PdPt3Ge4 (Pm) by DFT (r2SCAN) → Fermi-level DOS projected onto Pd 4d orbitals (per eV per Pd atom) 0.19, Fermi-level DOS projected onto Pt 5d orbitals (per eV per Pt atom) 0.20, Fermi-level DOS projected onto Ge 4s orbitals (per eV per Ge atom) 0.080, Fermi-level DOS projected onto Ge 4p orbitals (per eV per Ge atom) 0.18
K3Fe5F15 (Pbam) by r²SCAN+U → Fermi-level DOS projected onto Fe 3d orbitals (per eV per Fe atom) 1.51, Fermi-level DOS projected onto F 2p orbitals (per eV per F atom) 0.036
Sn2IrLa (Immm, no. 71) by DFT (r2SCAN) → Fermi-level DOS projected onto La 5d orbitals (per eV per La atom) 0.46, Fermi-level DOS projected onto La 4f orbitals (per eV per La atom) 0.066, Fermi-level DOS projected onto Ir 5d orbitals (per eV per Ir atom) 0.37, Fermi-level DOS projected onto Sn 5s orbitals (per eV per Sn atom) 0.027, Fermi-level DOS projected onto Sn 5p orbitals (per eV per Sn atom) 0.24
Au6AgCu5 (Immm, no. 71) by DFT (r2SCAN) → Fermi-level DOS projected onto Cu 3d orbitals (per eV per Cu atom) 0.10, Fermi-level DOS projected onto Ag 4d orbitals (per eV per Ag atom) 0.046, Fermi-level DOS projected onto Au 5d orbitals (per eV per Au atom) 0.094